Computed values

MACE-MPA-0 (machine-learned potential) run on Pt7Ni (Fm-3m), Ag substituting for Ni, 1 in 4 finished: substitution energy = 0.17 eV
r2SCAN run on L12 VRh₃, Mn_V center, 1 in 8 finished: substitution energy = 0.60 eV
MS1 run on mercury selenide (#136), Ag_Hg center, 1 in 16 (remark: doubtful: it includes the strain energy of another functional's geometry) finished: substitution energy = 0.84 eV
r2SCAN-L run on Sr₂HfSnO₆ (#14), Nb_Hf center, 1 in 4 (remark: doubtful: it includes the strain energy of another functional's geometry) finished: substitution energy = 3.52 eV